When the reaction O-H* + MoCl5 → O-MoCl4* + HCl on OH-terminated wurtzite ZnO(0001) with a bridging hydroxyl density of 5.6 nm⁻² (supercell area of 1.08 nm²) is calculated with r2SCAN+rVV10 (remark: the polar slab has an unscreened field; the saddle may be that of another motion), the Bader charge of the reacting Mo atom at the transition state is 2.20 e and the Bader charge of the reacting Cl atom at the transition state is -0.32 e.
When dicarbonyl(cyclopentadienyl)cobalt adsorbed on a full inhibitor layer of acetylacetone (enol) (bound by Hacac → C5H7O2* + ½ H2; 2.7 per nm²) on bare Cu(111) (1.48 nm² cell, gas at 10 Pa) is calculated with transition-state theory on rev-vdW-DF2//r2SCAN+rVV10 (remark: not checked against measurements; the inhibitors move aside, over an unknown barrier; with estimated vibrations), the log10 of the equilibrium fractional coverage of the molecular (non-dissociated) precursor state at 250 °C, ignoring its reactions is -10.5.
We ran r2SCAN+rVV10 on MoOCl4 adsorbed on F-terminated TiN(111) (a full F monolayer on the sites of the next N layer) (supercell area of 0.93 nm²) (remark: not checked against measurements; includes a rearrangement of the surface) and found that its adsorption energy for molecular (undissociated) adsorption, negative if favourable is -1.31 eV.
We ran transition-state theory on rev-vdW-DF2//r2SCAN+rVV10 on the reaction Y(MeCp)3 → C18H20Y* + H* (by C-H scission; Y(MeCp)3 = tris(methylcyclopentadienyl)yttrium) at a full inhibitor layer of aniline (bound by aniline → C6H6N* + ½ H2; 2.7 per nm²) on bare W(110) (1.48 nm² cell, gas at 10 Pa) (remark: not checked against measurements; assumes that the H is carried off; the inhibitors move aside, over an unknown barrier; with estimated vibrations) and found that its log10 of the net rate per site in s⁻¹ at 150 °C, for this reaction in the absence of competing ones is -4.3, its log10 of the net rate per site in s⁻¹ at 250 °C, for this reaction in the absence of competing ones is -4.0 and its log10 of the net rate per site in s⁻¹ at 350 °C, for this reaction in the absence of competing ones is -3.8.
We ran transition-state theory on ωB97M-V//r2SCAN+rVV10 on the reaction O-H* + Ru(EtCp)(dmpd) → O-Ru(EtCp)* + Hdmpd (Ru(EtCp)(dmpd) = (2,4-dimethylpentadienyl)(ethylcyclopentadienyl)ruthenium) at a full inhibitor layer of (dimethylamino)trimethylsilane (bound by SiMe3(NMe2) + H* → SiC3H9* + C2H7N; 2.8 per nm²), less one molecule per cell, on amorphous SiO2 with 4.1 OH/nm² (1.45 nm² surface unit cell, gas-phase pressure of 10 Pa) (remark: not checked against measurements; from a constrained structure, not a true saddle; one patch of a glass that a learned potential made; the slab has a lower form; the top may be a constrained point on the way into the layer; with estimated vibrations) and found that its log10 of the rate constant from the adsorbed state in s⁻¹ at 250 °C is -3.8, its log10(k_−1/s⁻¹) for the reverse step at 250 °C is 3.3 and its base-10 logarithm of the reactive sticking coefficient, 250 °C is -15.0.
We ran transition-state theory on rev-vdW-DF2//r2SCAN+rVV10 on the reaction C4H10O3P* + H2O → BuPO3H2 + OH* at a full inhibitor layer of butylphosphonic acid (bound by BuPO3H2 + OH* → PC4H10O3* + H2O; 1.4 per nm²) on amorphous WO3 with 4.1 OH per nm² (a model of tungsten's native oxide) (1.46 nm² cell, gas at 10 Pa) (remark: r2SCAN+rVV10 missed its lab check on layers' densities and losses; one patch of a glass that a learned potential made; with estimated vibrations) and found that its Ea for desorption of the gaseous product (Arrhenius, 250 °C) is 1.14 eV and its log10(k_des/s⁻¹) of the gaseous product at 250 °C is 8.4.
We ran optB88-vdW//r2SCAN+rVV10 on the reaction Si-H* + Hf(MeCp)2Me(OMe) → Si-Me* + HfH(MeCp)2(OMe) (Hf(MeCp)2Me(OMe) = methoxo(methyl)bis(methylcyclopentadienyl)hafnium) on H-passivated 4H-SiC(0001) with one H atom per top-layer Si (supercell area of 0.98 nm²) (remark: r2SCAN+rVV10 missed its lab check on barriers; a lower path may exist; on the hexagonally stacked one of this polytype's two terraces) and found that its energy barrier with respect to the adsorbed state is 2.57 eV and its transition-state energy relative to the separated reactants is 1.72 eV.
We ran transition-state theory on rev-vdW-DF2//r2SCAN+rVV10 on MoO2Cl2 adsorbed on a full inhibitor layer of butanethiol (bound by BuSH + F* → C4H9S* + HF; 4.2 per nm²), less one molecule per cell, on amorphous HfO2 surface with 6.7 F atoms per nm² (1.19 nm² surface unit cell, gas-phase pressure of 10 Pa) (remark: not checked against measurements; one patch of a glass that a learned potential made; the slab has a lower form; with estimated vibrations) and found that its log10 of the equilibrium fractional coverage of the molecular (non-dissociated) precursor state at 400 °C, ignoring its reactions is -8.3.
We ran transition-state theory on optB88-vdW//r2SCAN+rVV10 on the reaction Si-H* + Hf(MeCp)2Me(OMe) → Si-Me* + HfH(MeCp)2(OMe) (Hf(MeCp)2Me(OMe) = methoxo(methyl)bis(methylcyclopentadienyl)hafnium) on hydrogen-terminated silicon (110) surface with one H atom on each topmost Si (1.25 nm² surface unit cell, gas-phase pressure of 10 Pa) (remark: r2SCAN+rVV10 missed its lab check on sticking probabilities; with estimated vibrations) and found that its log10 of the net rate per site in s⁻¹ at 150 °C, for this reaction in the absence of competing ones is -18.4, its log10 of the net rate per site in s⁻¹ at 250 °C, for this reaction in the absence of competing ones is -15.4, its log10 of the net rate per site in s⁻¹ at 350 °C, for this reaction in the absence of competing ones is -13.3 and its log10 of the net rate per site in s⁻¹ at 450 °C, for this reaction in the absence of competing ones is -11.8.
When triethylaluminium adsorbed on a full inhibitor layer of butanethiol (bound by BuSH → C4H9S* + ½ H2; 5.7 per nm²), less one molecule per cell, on bare Ru(0001) (1.57 nm² cell, gas at 10 Pa) is calculated with transition-state theory on rev-vdW-DF2//r2SCAN+rVV10 (remark: not checked against measurements; with estimated vibrations), the log10 of the equilibrium fractional coverage of the molecular (non-dissociated) precursor state at 250 °C, ignoring its reactions is -10.0.
We ran r2SCAN+rVV10 on the reaction [C5H4N]* + MoO2Cl2 → Cl* + [C5H4N]MoO2Cl* at a full inhibitor layer of pyridine (bound by pyridine → C5H4N* + ½ H2; 4.6 per nm²) on bare Mo(110) surface (supercell area of 1.54 nm²) (remark: not checked against measurements; from a constrained structure, not a true saddle) and found that its transition-state energy relative to the separated reactants is 0.02 eV.
We ran transition-state theory on rev-vdW-DF2//r2SCAN+rVV10 on the reaction Mo(PhEt)2 → C16H19Mo* + H* (by C-H scission; Mo(PhEt)2 = bis(ethylbenzene)molybdenum) on bare C54-TiSi2(001) (1.57 nm² cell, gas at 10 Pa) (remark: this method missed its lab check on sticking probabilities; a higher saddle may lie on the way; a structure isn't fully relaxed; assumes that the H is carried off; crowded by its periodic images; the adsorbed molecule has a nearly broken bond; the slab has a lower form) and found that its log10 of the net rate per site in s⁻¹ at 150 °C, for this reaction in the absence of competing ones is 4.2, its log10 of the net rate per site in s⁻¹ at 250 °C, for this reaction in the absence of competing ones is 4.1, its log10 of the net rate per site in s⁻¹ at 350 °C, for this reaction in the absence of competing ones is 4.1 and its log10 of the net rate per site in s⁻¹ at 450 °C, for this reaction in the absence of competing ones is 4.0.
When SiCl4 adsorbed on Si0.5Ge0.5(100)-(2×1), with one Cl on each dimer atom (1.22 nm² cell) is calculated with transition-state theory on HSE06-D3(BJ)//r2SCAN+rVV10 (remark: not checked against measurements; one random arrangement of the alloy), the common logarithm of k_des in s⁻¹ for the molecularly adsorbed species leaving intact at 150 °C is 12.7.
We ran transition-state theory on rev-vdW-DF2//r2SCAN+rVV10 on HfCl4 adsorbed on Ge(100)-2×1:H, with a single H on every dimer atom (supercell area of 1.28 nm²) (remark: not checked against measurements) and found that its Arrhenius E_des for intact molecular desorption at 250 °C is 0.36 eV, its common logarithm of k_des in s⁻¹ for the molecularly adsorbed species leaving intact at 150 °C is 12.0 and its common logarithm of k_des in s⁻¹ for the molecularly adsorbed species leaving intact at 250 °C is 12.8.
We ran transition-state theory on optB88-vdW//r2SCAN+rVV10 on pyridine adsorbed on bare cubic TaN(100), distorted (1.54 nm² cell, gas at 10 Pa) (remark: not checked against measurements; a structure isn't fully relaxed; its electronic state is in doubt; the ideal slab's distortion is peculiar to this cell) and found that its log10 of the equilibrium fractional coverage of the molecular (non-dissociated) precursor state at 250 °C, ignoring its reactions is 0.0.
When the reaction C4H9S* → C4H8 + SH* at a full inhibitor layer of butanethiol (bound by BuSH → C4H9S* + ½ H2; 5.4 per nm²) on bare Pt(111) surface (supercell area of 1.67 nm²) is calculated with transition-state theory on optB88-vdW//r2SCAN+rVV10 (remark: r2SCAN+rVV10 missed its lab check on layers' densities and losses; a higher saddle may lie on the way; the loss may only thin the layer; the reference surface relaxed to a lower form; with estimated vibrations), the log10 of the net rate per site in s⁻¹ at 150 °C, for this reaction in the absence of competing ones is -5.8, the log10 of the net rate per site in s⁻¹ at 250 °C, for this reaction in the absence of competing ones is -2.3, the log10 of the net rate per site in s⁻¹ at 350 °C, for this reaction in the absence of competing ones is 0.2 and the log10 of the net rate per site in s⁻¹ at 450 °C, for this reaction in the absence of competing ones is 2.0.
When H2 adsorbed on amorphous Al2O3 with 7.2 OH per nm², carrying the product of O-H* + MoO2Br2 → O-MoO2Br* + HBr (1.11 nm² cell, gas at 10 Pa) is calculated with transition-state theory on HSE06-D3(BJ)//r2SCAN+rVV10 (remark: not checked against measurements; one patch of a glass that a learned potential made; the slab has a lower form), the log10 of the equilibrium fractional coverage of the molecular (non-dissociated) precursor state at 250 °C, ignoring its reactions is -7.6.
We ran ωB97M-V//r2SCAN+rVV10 on the reaction Ru(dmpd)* + H2 → RuH* + Hdmpd on β-Si3N4(0001) with 6.0 OH and 6.0 NH per nm², carrying the product of O-H* + Ru(dmpd)2 → O-Ru(dmpd)* + Hdmpd (supercell area of 1.50 nm²) (remark: not checked against measurements; the precursor's own reaction is doubtful; the slab has a lower form) and found that its reaction energy to the adsorbed products, relative to the separated reactants is -0.10 eV, its ΔE, separated reactants → separated products is 2.39 eV, its ΔE_rxn (separated reactants → separated products, surface annealed) is 1.94 eV and its product desorption energy is 2.48 eV.
When the reaction RuCp2 → C10H9Ru* + H* (by C-H scission; RuCp2 = bis(cyclopentadienyl)ruthenium) on bare Co(0001) surface (supercell area of 0.84 nm²) is calculated with rev-vdW-DF2//r2SCAN+rVV10 (remark: r2SCAN+rVV10 missed its lab check on barriers; a higher saddle may lie on the way; crowded by its periodic images; the adsorbed molecule has a nearly broken bond), the energy barrier with respect to the adsorbed state is 0.67 eV.
When the reaction Ru(EtCp)2 → C14H17Ru* + H* (by C-H scission; Ru(EtCp)2 = bis(ethylcyclopentadienyl)ruthenium) at a full inhibitor layer of (dimethylamino)trimethylsilane (bound by SiMe3(NMe2) → SiC5H14N* + ½ H2; 1.9 per nm²) on bare Ir(111) surface (supercell area of 1.59 nm²) is calculated with rev-vdW-DF2//r2SCAN+rVV10 (remark: not checked against measurements), the transition-state energy relative to the separated reactants is 0.84 eV, the energy barrier with respect to the adsorbed state is 1.59 eV, the ETS(inhibited) − ETS(uninhibited), each at its best site is 2.38 eV and the reaction energy to the adsorbed products, relative to the separated reactants is 0.13 eV.
When the initial uptake of Ge2H6 with no inhibitor on unpassivated Si(100) with a p(2×2) asymmetric-dimer structure compared to a-HfO2 with 6.7 OH sites per square nanometer (precursor pressure at the surface 10 Pa) is calculated with transition-state theory on rev-vdW-DF2//r2SCAN+rVV10 (no better than guessing on published processes) (remark: this method missed its lab check on sticking probabilities; first steps on ideal surfaces, not a film's selectivity; one patch of a glass that a learned potential made; the limits are for a further step that takes 1 s or no time; this approach missed its lab check on selectivity; uptake on HfO2 is rough), the log10(uptake rate on bare Si / uptake rate on HfO2) at 400 °C (lower bound) is 5.6, the log10(uptake rate on bare Si / uptake rate on HfO2) at 500 °C (lower bound) is 4.3, the log10(uptake rate on bare Si / uptake rate on HfO2) at 600 °C (lower bound) is 2.5, the log₁₀ of the bare Si to HfO2 uptake-rate ratio at 400 °C (upper limit) is 8.5, the log₁₀ of the bare Si to HfO2 uptake-rate ratio at 500 °C (upper limit) is 6.9 and the log₁₀ of the bare Si to HfO2 uptake-rate ratio at 600 °C (upper limit) is 7.3.
When H2 adsorbed on amorphous MoO3 with 4.1 OH per nm² (a model of molybdenum's native oxide), carrying the product of Ru(cymene)(chd) → Ru(cymene)* + chd (1.46 nm² cell, gas at 10 Pa) is calculated with transition-state theory on optB88-vdW//r2SCAN+rVV10 (remark: not checked against measurements; includes a rearrangement of the surface; one patch of a glass that a learned potential made; the precursor's own reaction is doubtful), the log10 of the equilibrium fractional coverage of the molecular (non-dissociated) precursor state at 250 °C, ignoring its reactions is -9.1.